Q: What does r2SCAN meta-GGA give for Cs2Ba(O2)2 (I-42d)?
A: The bandgap pressure coefficient αP is 101 meV/GPa, the calculated hydrostatic deformation potential of the gap (dE_g/dlnV) is -3.03 eV, the calculated derivative of the smallest direct gap with respect to ln V is -3.18 eV and the bulk modulus B is 29.9 GPa.

Task: estimate the r2SCAN meta-GGA result for CsRb2OsO4 (I-4m2).
Answer: bandgap pressure coefficient αP -14.5 meV/GPa, calculated hydrostatic deformation potential of the gap (dE_g/dlnV) 0.47 eV, calculated derivative of the smallest direct gap with respect to ln V 0.47 eV, volume dependence of the magnetic moment, ∂ln m/∂ln V 0.12 and bulk modulus B 32.3 GPa

Q: What does r2SCAN+rVV10 give for Ca4BiSbS (I4mm)?
A: The bandgap pressure coefficient αP is -30.8 meV/GPa, the calculated hydrostatic deformation potential of the gap (dE_g/dlnV) is 1.31 eV, the calculated derivative of the smallest direct gap with respect to ln V is 2.10 eV and the bulk modulus B is 42.6 GPa.

Q: What does r2SCAN meta-GGA give for CsMgH3 (R-3m)?
A: The bandgap pressure coefficient αP is 117 meV/GPa, the calculated hydrostatic deformation potential of the gap (dE_g/dlnV) is -2.93 eV, the calculated derivative of the smallest direct gap with respect to ln V is -2.95 eV and the bulk modulus B is 24.9 GPa.

Task: estimate the r2SCAN meta-GGA result for SrAuF6 (P-1).
Answer: bandgap pressure coefficient αP 6.1 meV/GPa, calculated hydrostatic deformation potential of the gap (dE_g/dlnV) -0.27 eV, calculated derivative of the smallest direct gap with respect to ln V 0.00 eV, volume dependence of the magnetic moment, ∂ln m/∂ln V -0.08 and bulk modulus B 43.7 GPa

Task: estimate the r2SCAN meta-GGA result for Rb2Li14Pb3O14 (Immm).
Answer: bandgap pressure coefficient αP 61.6 meV/GPa, calculated hydrostatic deformation potential of the gap (dE_g/dlnV) -4.87 eV, calculated derivative of the smallest direct gap with respect to ln V -4.72 eV and bulk modulus B 79.0 GPa

Task: estimate the r2SCAN meta-GGA result for TaFeRuGa (F-43m).
Answer: bandgap pressure coefficient αP 0.7 meV/GPa, calculated hydrostatic deformation potential of the gap (dE_g/dlnV) -0.17 eV, calculated derivative of the smallest direct gap with respect to ln V -0.27 eV and bulk modulus B 250 GPa

Q: What does r2SCAN meta-GGA give for Na3In3SnS8 (R-3m)?
A: The bandgap pressure coefficient αP is -21.6 meV/GPa, the calculated hydrostatic deformation potential of the gap (dE_g/dlnV) is 0.93 eV, the calculated derivative of the smallest direct gap with respect to ln V is 0.71 eV and the bulk modulus B is 42.9 GPa.

Task: estimate the r2SCAN+U result for Mo2(PO4)(P2O7) (C2).
Answer: bandgap pressure coefficient αP -4.5 meV/GPa, calculated hydrostatic deformation potential of the gap (dE_g/dlnV) 0.34 eV, calculated derivative of the smallest direct gap with respect to ln V 0.32 eV, volume dependence of the magnetic moment, ∂ln m/∂ln V 0.13 and bulk modulus B 76.4 GPa

Q: What does r2SCAN+rVV10 give for SrPdTe (P63/mmc)?
A: The bandgap pressure coefficient αP is 38.4 meV/GPa, the calculated hydrostatic deformation potential of the gap (dE_g/dlnV) is -2.19 eV, the calculated derivative of the smallest direct gap with respect to ln V is -2.19 eV and the bulk modulus B is 57.0 GPa.

Task: estimate the r2SCAN+rVV10 result for C22H28K2O14 (P-1).
Answer: bandgap pressure coefficient αP -96.8 meV/GPa, calculated hydrostatic deformation potential of the gap (dE_g/dlnV) 1.78 eV, calculated derivative of the smallest direct gap with respect to ln V 1.39 eV and bulk modulus B 18.4 GPa

Task: estimate the r2SCAN+rVV10 result for C9H10N3O9Sm (P-1) (remark: 4f levels left out).
Answer: bandgap pressure coefficient αP -78.3 meV/GPa, calculated hydrostatic deformation potential of the gap (dE_g/dlnV) 1.60 eV, calculated derivative of the smallest direct gap with respect to ln V 1.63 eV and bulk modulus B 20.5 GPa